According to rVV10, Hf₂S₃Te₃Zr (P3m1) has a lowest optical phonon at the zone centre (negative if imaginary) of 18.28 cm⁻¹.
According to r2SCAN+D3(BJ), GeSnS3Te (P3m1) (-1% biaxial strain in the (0001) plane) has a lowest optical phonon at the zone centre (negative if imaginary) of 25.49 cm⁻¹.
According to SevenNet-0 (machine-learned potential), TaW₃ (Pmm2) has a lowest optical phonon at the zone centre (negative if imaginary) of 70.91 cm⁻¹.
At the GGA-PBEsol level, Mo₂NiRu (Pmmm) shows a lowest optical phonon at the zone centre (negative if imaginary) of 107.1 cm⁻¹, an electron-phonon coupling constant λ of 0.649 and an electrons' mean free path at 300 K of 5.095 nm.
At the GGA-PBEsol level, Cr₃Nb (Immm) shows a lowest optical phonon at the zone centre (negative if imaginary) of 199.5 cm⁻¹.
At the r²SCAN level, Ba₂SSeTe₂ (P1) ((001) biaxial strain, ε = +2.4%) shows a lowest optical phonon at the zone centre (negative if imaginary) of 35.20 cm⁻¹.
According to GGA-PBEsol, HgP₂ (Pna2₁) (+1.5% strain applied along the [001] axis) has a lowest optical phonon at the zone centre (negative if imaginary) of 41.72 cm⁻¹, a mean electronic relative permittivity of 13.23 and a long-wavelength refractive index (mean over directions) of 3.637.
According to r²SCAN, HgIn₄SSb₄ (R3m) has a lowest optical phonon at the zone centre (negative if imaginary) of 10.77 cm⁻¹.
At the Stillinger-Weber (force field) level, Cd₃Se₇Zn₄ (R3m) ((0001) biaxial strain, ε∥ = +2%, ε⊥ = 0) shows a lowest optical phonon at the zone centre (negative if imaginary) of 27.09 cm⁻¹.
At the HSE level, tetragonal tungsten(VI) oxide (P4/ncc) (-3% strain applied along the [110] axis) shows a lowest optical phonon at the zone centre (negative if imaginary) of -136.2 cm⁻¹.
At the SevenNet-l3i5 (machine-learned potential) level, Ge₂NiPd₂Pt (P4̄m2) shows a lowest optical phonon at the zone centre (negative if imaginary) of 61.42 cm⁻¹.
At the r²SCAN level, spinel MgO₄V₂ (Fd3̄m) (uniaxial ε_[001] = +1.6%, ε⊥ = 0) (remark: not the ground state; doubtful: the result may have an error that comes from the set-up or the analysis) shows a lowest optical phonon at the zone centre (negative if imaginary) of -1396 cm⁻¹.
According to r²SCAN, CdSeTeZn (I2₁2₁2₁) (under 8 GPa) has a lowest optical phonon at the zone centre (negative if imaginary) of 24.60 cm⁻¹.
At the r²SCAN level, AuO₂Y (R3̄m) shows a lowest optical phonon at the zone centre (negative if imaginary) of 95.98 cm⁻¹, a mean electronic relative permittivity of 5.121, a long-wavelength refractive index (mean over directions) of 2.263 and a birefringence (extraordinary less ordinary index) of -0.108.
According to r²SCAN, HgSSeZn (R3m) ((0001) biaxial strain, ε = -1%) has a lowest optical phonon at the zone centre (negative if imaginary) of 17.97 cm⁻¹.
At the PET-OMAD-S+D3(BJ) (machine-learned potential) level, Ga₅NP₄ (R3m) shows a lowest optical phonon at the zone centre (negative if imaginary) of 52.52 cm⁻¹.
According to HSE, MoPd₃ (I4/mmm) has a lowest optical phonon at the zone centre (negative if imaginary) of 140.3 cm⁻¹.
At the PET-OMAD-S (machine-learned potential) level, C₂NbTa₂ (R3̄m) (using the NbV₂C₂ cell parameters) shows a lowest optical phonon at the zone centre (negative if imaginary) of 122.1 cm⁻¹.
According to r²SCAN, BaFScSi (P4/nmm) has a lowest optical phonon at the zone centre (negative if imaginary) of 62.27 cm⁻¹.
At the GGA-PBEsol level, AlAsInP (P222₁) shows a lowest optical phonon at the zone centre (negative if imaginary) of 55.52 cm⁻¹.
According to HSE, PbRh₂Sn₃ (Fmm2) has a lowest optical phonon at the zone centre (negative if imaginary) of 85.73 cm⁻¹.
According to SevenNet-0 (machine-learned potential), Cd₆HfO₈ (Fm3̄m) has a lowest optical phonon at the zone centre (negative if imaginary) of 51.30 cm⁻¹.
At the HSE level, V3Ru (Immm) shows a lowest optical phonon at the zone centre (negative if imaginary) of 197.4 cm⁻¹.
At the HSE06+D3(BJ) level, CoAsO4 (C2/m) (-2.4% biaxial strain in the (100) plane) shows a lowest optical phonon at the zone centre (negative if imaginary) of 254.7 cm⁻¹.